Task: estimate the a collision-limit estimate on CCSD(T)//PBE0-D3(BJ) result for the gas-phase reaction Pb(OtBu)2 → Pb(OtBu) + OtBu (remark: not checked against measurements).
Answer: log10 of an upper bound on the high-pressure rate constant in s⁻¹ (200 °C) -11.8, log10 of an upper bound on the high-pressure rate constant in s⁻¹ (300 °C) -6.3 and log10 of an upper bound on the high-pressure rate constant in s⁻¹ (400 °C) -2.3

Q: What does a collision-limit estimate on ωB97M-V//PBE0-D3(BJ) give for the gas-phase reaction Mn(CO)5 → Mn(CO)4 + CO (remark: not checked against measurements; a ground state's spin is unsure)?
A: The log10 of an upper bound on the high-pressure rate constant in s⁻¹ (200 °C) is -0.1, the log10 of an upper bound on the high-pressure rate constant in s⁻¹ (300 °C) is 3.1 and the log10 of an upper bound on the high-pressure rate constant in s⁻¹ (400 °C) is 5.3.

Q: What does a collision-limit estimate on ωB97M-V//PBE0-D3(BJ) give for the gas-phase reaction W(NEtMe)6 → W(NEtMe)5 + NEtMe (remark: not checked against measurements)?
A: The log10 of an upper bound on the high-pressure rate constant in s⁻¹ (200 °C) is 2.6, the log10 of an upper bound on the high-pressure rate constant in s⁻¹ (300 °C) is 6.0 and the log10 of an upper bound on the high-pressure rate constant in s⁻¹ (400 °C) is 8.3.

Task: estimate the a collision-limit estimate on ωB97M(2)//PBE0-D3(BJ) result for the gas-phase reaction TaEtF4 → TaEtF3 + F (remark: not checked against measurements).
Answer: log10 of an upper bound on the high-pressure rate constant in s⁻¹ (200 °C) -47.6, log10 of an upper bound on the high-pressure rate constant in s⁻¹ (300 °C) -36.3 and log10 of an upper bound on the high-pressure rate constant in s⁻¹ (400 °C) -28.3

Task: estimate the a collision-limit estimate on ωB97M-V//PBE0-D3(BJ) result for the gas-phase reaction FeCpH(CO)2 → FeH(CO)2 + Cp (remark: not checked against measurements; unsure, as CCSD(T) disagrees; a ground state's spin is unsure).
Answer: log10 of an upper bound on the high-pressure rate constant in s⁻¹ (200 °C) -20.3, log10 of an upper bound on the high-pressure rate constant in s⁻¹ (300 °C) -12.8 and log10 of an upper bound on the high-pressure rate constant in s⁻¹ (400 °C) -7.4

Task: estimate the a collision-limit estimate on r²SCAN-D4//PBE0-D3(BJ) result for the gas-phase reaction MnEt(CO)5 → Mn(CO)5 + Et (remark: not checked against measurements).
Answer: log10 of an upper bound on the high-pressure rate constant in s⁻¹ (200 °C) 2.6, log10 of an upper bound on the high-pressure rate constant in s⁻¹ (300 °C) 5.6 and log10 of an upper bound on the high-pressure rate constant in s⁻¹ (400 °C) 7.7

Task: estimate the a collision-limit estimate on ωB97M(2)//PBE0-D3(BJ) result for the gas-phase reaction YCp2(NEt2) → YCp2 + NEt2 (remark: not checked against measurements).
Answer: log10 of an upper bound on the high-pressure rate constant in s⁻¹ (200 °C) -18.2, log10 of an upper bound on the high-pressure rate constant in s⁻¹ (300 °C) -11.5 and log10 of an upper bound on the high-pressure rate constant in s⁻¹ (400 °C) -6.8

Q: What does a collision-limit estimate on ωB97M-V//PBE0-D3(BJ) give for the gas-phase reaction TaCl4(O2CH) → TaCl4 + O2CH (remark: not checked against measurements)?
A: The log10 of an upper bound on the high-pressure rate constant in s⁻¹ (200 °C) is -24.4, the log10 of an upper bound on the high-pressure rate constant in s⁻¹ (300 °C) is -16.7 and the log10 of an upper bound on the high-pressure rate constant in s⁻¹ (400 °C) is -11.3.

Task: estimate the a collision-limit estimate on r²SCAN-D4//PBE0-D3(BJ) result for the gas-phase reaction TaCl(NH2)4 → Ta(NH2)4 + Cl (remark: not checked against measurements).
Answer: log10 of an upper bound on the high-pressure rate constant in s⁻¹ (200 °C) -31.8, log10 of an upper bound on the high-pressure rate constant in s⁻¹ (300 °C) -23.3 and log10 of an upper bound on the high-pressure rate constant in s⁻¹ (400 °C) -17.3

Task: estimate the a collision-limit estimate on r²SCAN-D4//PBE0-D3(BJ) result for the gas-phase reaction GeCl2(SMe2) → GeCl2 + Me2S (remark: not checked against measurements).
Answer: log10 of an upper bound on the high-pressure rate constant in s⁻¹ (200 °C) 8.4, log10 of an upper bound on the high-pressure rate constant in s⁻¹ (300 °C) 10.0 and log10 of an upper bound on the high-pressure rate constant in s⁻¹ (400 °C) 11.2

Task: estimate the a collision-limit estimate on CCSD(T)//PBE0-D3(BJ) result for the gas-phase reaction NbCl2 → NbCl + Cl (remark: not checked against measurements).
Answer: log10 of an upper bound on the high-pressure rate constant in s⁻¹ (200 °C) -38.8, log10 of an upper bound on the high-pressure rate constant in s⁻¹ (300 °C) -29.2 and log10 of an upper bound on the high-pressure rate constant in s⁻¹ (400 °C) -22.5

Q: What does a collision-limit estimate on r²SCAN-D4//PBE0-D3(BJ) give for the gas-phase reaction Ga(EtCp) → Ga + EtCp (remark: not checked against measurements)?
A: The log10 of an upper bound on the high-pressure rate constant in s⁻¹ (200 °C) is -19.9, the log10 of an upper bound on the high-pressure rate constant in s⁻¹ (300 °C) is -13.4 and the log10 of an upper bound on the high-pressure rate constant in s⁻¹ (400 °C) is -8.9.

Task: estimate the a collision-limit estimate on PBE0-D3(BJ) result for the gas-phase reaction Pb(NMe2) → Pb + NMe2 (remark: not checked against measurements; spin-orbit coupling is treated only roughly).
Answer: log10 of an upper bound on the high-pressure rate constant in s⁻¹ (200 °C) 1.2, log10 of an upper bound on the high-pressure rate constant in s⁻¹ (300 °C) 3.7 and log10 of an upper bound on the high-pressure rate constant in s⁻¹ (400 °C) 5.5

Task: estimate the a collision-limit estimate on ωB97M-V//PBE0-D3(BJ) result for the gas-phase reaction TeHMe → TeMe + H (remark: not checked against measurements; spin-orbit coupling is treated only roughly).
Answer: log10 of an upper bound on the high-pressure rate constant in s⁻¹ (200 °C) -13.2, log10 of an upper bound on the high-pressure rate constant in s⁻¹ (300 °C) -8.1 and log10 of an upper bound on the high-pressure rate constant in s⁻¹ (400 °C) -4.5

Q: What does a collision-limit estimate on ωB97M-V//PBE0-D3(BJ) give for the gas-phase reaction BH2(OH) → BH(OH) + H (remark: not checked against measurements)?
A: The log10 of an upper bound on the high-pressure rate constant in s⁻¹ (200 °C) is -31.7, the log10 of an upper bound on the high-pressure rate constant in s⁻¹ (300 °C) is -23.2 and the log10 of an upper bound on the high-pressure rate constant in s⁻¹ (400 °C) is -17.3.

Task: estimate the a collision-limit estimate on ωB97M-V//PBE0-D3(BJ) result for the gas-phase reaction GaMe2(dmae) → GaMe2 + dmae (dmae: 2-dimethylaminoethoxo) (remark: not checked against measurements).
Answer: log10 of an upper bound on the high-pressure rate constant in s⁻¹ (200 °C) -30.0, log10 of an upper bound on the high-pressure rate constant in s⁻¹ (300 °C) -21.2 and log10 of an upper bound on the high-pressure rate constant in s⁻¹ (400 °C) -15.0